First-principles data

| compound | space group | case | theory | remark | result |
|---|---|---|---|---|---|
| cubic Zn4SeS3 | P-43m | Ni at the Zn position, an ordered alloy, with the pure elements as reservoirs | rev-vdW-DF2 with HSE06 band edges | not checked against measurements | defect formation enthalpy with the Fermi energy at midgap 1.79 eV; defect charge state q (E_F at midgap) 0.00 e |
| LiNbO3-type lithium tantalate | - | P at the O position, with the pure elements as reservoirs | HSE06 | an unsure finite-size correction; not checked against measurements | defect formation enthalpy with the Fermi energy at midgap 2.11 eV |
| A-type lanthanum oxide | - | Au at the La position, with the pure elements as reservoirs | rev-vdW-DF2 with HSE06 band edges | not checked against measurements | defect formation enthalpy with the Fermi energy at midgap 8.02 eV; defect charge state q (E_F at midgap) -2 e |
| indium antimonide-I | - | Se at the Sb position, with the pure elements as reservoirs | rev-vdW-DF2 with HSE06 band edges | an unsure finite-size correction; not checked against measurements | defect formation enthalpy with the Fermi energy at midgap -0.79 eV; defect charge state q (E_F at midgap) 1 e |